Simulation summary

Task: estimate the r2SCAN meta-GGA result for K$_2$PaTe$_3$O$_{12}$ in R$\bar{3}$m, No. 166.
Answer: volume-normalised absorption cross-section of a small spherical particle in water over 400–700 nm 3.2 μm²/μm³ and volume-normalised absorption cross-section of a small spherical particle in water over 700–1350 nm 8.2 μm²/μm³

Task: estimate the r2SCAN+rVV10 result for Rb$_7$Th$_2$P$_6$Se$_{21}$ in P$\bar{1}$, No. 2.
Answer: enthalpy of formation -1.0 eV/atom

Task: estimate the r2SCAN+U result for NaFeP$_2$O$_7$-II.
Answer: elastic stiffness constant C$_{44}$ 68.7 GPa, elastic stiffness constant C$_{55}$ 40.0 GPa, elastic stiffness constant C$_{66}$ 50.5 GPa, elastic stiffness constant C$_{15}$ -5.2 GPa, elastic stiffness constant C$_{25}$ -8.6 GPa and elastic stiffness constant C$_{35}$ 4.0 GPa

Q: What does r2SCAN+U+rVV10 give for KMgMoCl$_6$ in P$\bar{3}$1c, No. 163?
A: The magnetic moment per atom is 0.3 Bohr magnetons per atom.